* diamond cubic Si in Fd-3m, cubic, selenium–vacancy complex (Se(Si)–V(Si)), charge 0, spin 1, about C3v symmetry, nucleus: Si with 4 Si at 2.36 Å, 3.96 Å from the atom with the most spin, mean of 3 alike: PBEsol on HSE06 geometries (remark: the ground state is unsure; the isotropic part lacks core polarization) ²⁹Si isotropic hyperfine coupling constant -9.84 MHz, ²⁹Si dipolar hyperfine coupling T (A∥ = a_iso + 2T) -1.59 MHz